{"compound": "intermetallic AlCu(10-11) surface", "space_group": "#166", "system": "t_film = 4.8 Å", "method": "r2SCAN", "computed band-gap energy [eV]": 0.00, "measured": "bulk AlCu (C2/m): band gap = 0 eV (metallic, no gap)"}
{"compound": "Al4HfZrC5 (aluminum hafnium zirconium carbide)", "space_group": "#160", "system": "neutral missing C atom (V(C)) (site 1 of 5), simulation box of 33 atoms", "method": "PBEsol", "average displacement of first-nearest-neighbor atoms away from the defect site [angstrom]": 0.135, "maximum host-atom displacement [angstrom]": 0.158}
{"compound": "CoPtNi", "space_group": "P3m1", "method": "PET-OMat-S (machine-learned potential)", "min. optical phonon freq. at Γ (imag. as negative) [cm⁻¹]": 88.42}
{"compound": "AgCuAs2S2", "space_group": "Pmn21", "system": "neutral Cu-on-Ag antisite, 24-atom cell", "method": "PBEsol", "DOS within ~0.4 eV of E_F [states/eV per atom]": 0.086}